Simulation summary

compound & symmetry & method & shear modulus (Hill average) [GPa] & Young's modulus (Hill average) [GPa] & elastic constant C11 [GPa] & elastic constant C12 [GPa] & elastic constant C13 [GPa] & elastic constant C33 [GPa] \\
\hline
Fe₂PtNi₃ & P4/mmm, no. 123 & MACE-MPA-0 (machine-learned potential) & 78.66 & 207.9 & 323.9 & 80.91 & 165.6 & 282.6 \\